| compound | space group | method | E_mix (ref. YZn and YCu, both Pm-3m) [meV/atom] |
|---|---|---|---|
| CuZnY2 | Fm-3m, No. 225 | PET-MAD-S 1.6 (machine-learned potential) | -7.655 |